reaction Ru(CH2CHCH2)2(cod)* → Ru(CH2CHCH2)(CH2CCH2)(cod)* + H* on Ru(0001) precovered with 7.5 O per nm², 1.59 nm² cell, cod: 1,5-cyclooctadiene | harmonic transition-state theory on rev-vdW-DF2 (remark: this method missed its lab check on clean surfaces' barriers; may be too fast, as any rise to the separated fragments isn't counted) | decadic logarithm of the forward rate coefficient in s⁻¹ at 200 °C 3.7 | decadic logarithm of the forward rate coefficient in s⁻¹ at 300 °C 5.3 | decadic logarithm of the forward rate coefficient in s⁻¹ at 400 °C 6.4
zinc-blende GaAs (F-43m), interstitial Mo, net spin 1 μB at charge +1 and 0 μB at charge 0 | r²SCAN (remark: such values missed their lab check) | Franck–Condon relaxation energy in charge state +1 after a vertical transition from charge state 0 0.15 eV | Huang–Rhys factor for lattice relaxation after the charge-state change 0 → +1, evaluated in charge state +1 11 | effective phonon energy at charge +1, +1/0 configuration coordinate 13 meV | Franck–Condon relaxation energy in charge state 0 after a vertical transition from charge state +1 0.16 eV | Huang–Rhys factor for lattice relaxation after the charge-state change +1 → 0, evaluated in charge state 0 10 | effective phonon energy at charge 0, +1/0 configuration coordinate 14 meV
amorphous In-Ga-Zn oxide (In:Ga:Zn = 1:1:4), O atom (bonded to 1 In and 3 Zn; 3.03 Å from the defect) at an O vacancy with one H 3.6 Å away (charge -1; as H on metal; the missing O was bonded to 2 In and 2 Zn; the metals nearest to the vacant site are In at 1.8 Å, In at 2.1 Å, Zn at 2.3 Å, Zn at 2.4 Å and In at 3.5 Å) | HSE06 on r2SCAN geometries (remark: such values missed their lab check; a learned potential made the glass; it may ionize in a larger cell; metals trap two of the electrons, and in HSE06 such forms are almost never as stable as charge +1; the sign means little, as η is near 1) | C_Q (e²qQ/h) of ¹⁷O -2.03 MHz
4-atom Al cluster on the bare GaN(10-10) surface, most stable configuration found, no reaction with the surface | HSE06+D3(BJ)//r2SCAN+rVV10 (remark: the same calculation in r2SCAN+rVV10 missed its lab check; the intact adatom is only metastable; the program warned about an electronic state) | energy released per atom when isolated adatoms aggregate into the cluster (positive if exothermic) 0.63 eV
Mn substituting for Si at the (101) twin boundary in C54 TiSi2, 1.24 solute atoms per nm², with a the shortest axis and c the longest | r2SCAN + Landauer transport (remark: this method missed its lab check on pure metals' clean boundaries; what a magnetic solute adds depends strongly on the functional; may not be converged) | excess specific resistance relative to the clean boundary 0.234 fΩ m² | ASR (area-specific resistance) 1.22 fΩ m² | ⟨R⟩, average electron reflection probability 43.9 % | Landauer conductance per unit area 0.3609 ×10¹⁵ S/m²
α-cristobalite SiO$_2$(101) surface with 4.9 single silanol groups per nm², band of the O-H stretch of weakly hydrogen-bonded OH bonded to Si (the lower in wavenumber of 2 such; one mode per cell) at the reacting site before the step O-SiMe3* + AlMe3 → O-AlMe2* + SiMe4 (earlier: SiMe3(NMe2) binds at O-H and loses NMe2 as HNMe2), 1.6 nm² surface cell | GGA-PBEsol (remark: such values missed their lab check in r2SCAN+rVV10) | ν̃_harm 3506 cm^-1
AlH2Cp adsorbed on Al/Cu-terminated η2-CuAl(001) (axes b < c < a) | optB88-vdW//rev-vdW-DF2 (remark: the same calculation in rev-vdW-DF2 missed its lab check on binding energies) | harmonic ΔG$_{ads}$ at 200 °C, 10 Pa -0.83 eV | harmonic ΔG$_{ads}$ at 300 °C, 10 Pa -0.56 eV | harmonic ΔG$_{ads}$ at 400 °C, 10 Pa -0.29 eV
2H-MoSe$_2$:Re (P63/mmc, [Re] = 6.7×10²⁰ cm⁻³, 4.17% of Mo sites), bulk layered compound, periodic impurities in the neutral charge state, lattice vectors from r2SCAN+rVV10 before doping, SOC off | r2SCAN on r2SCAN+rVV10 geometries (remark: not checked against measurements; the conduction band edge is ill-defined) | energy shift on doping of the lowest component of the split conduction band minimum -0.099 eV | unfolding weight of the lowest-energy CBM sublevel 18 % | doping-induced shift of the second-lowest level of the split conduction band edge -0.048 eV | spectral weight (split conduction band edge, 2nd-lowest level) 64 % | doping-induced shift of the third-lowest sublevel of the split conduction band edge 0.012 eV | share of spectral weight in the third-lowest sublevel of the split CBM 16 %